bcc Mo, V_Mo-mediated Re_Mo diffusion, path: the lowest for long-range travel by PBEsol -> migration barrier 1.54 eV
O in-diffusion at Al/Sc-terminated Al3Sc(111), 4 O adatoms per cell (4.6 per nm²), the least tightly bound one going from its lowest-energy adsorbed state to its lowest-energy absorbed state up to 2.15 Å deep, the rest staying on the surface by rev-vdW-DF2 (remark: not checked against measurements) -> overall barrier (without zero-point energy) 0.79 eV, zero-point correction to the barrier -0.01 eV, rate prefactor (300 °C) 6.1e+12 s⁻¹